| Compound | Space group | Method | Crystallographic density Dx [g/cc] | Density of states at the Fermi energy [per eV per atom] |
|---|---|---|---|---|
| trigonal CoHf2Se6 | P-3m1 | optB86b-vdW | 7.28 | 0.39 |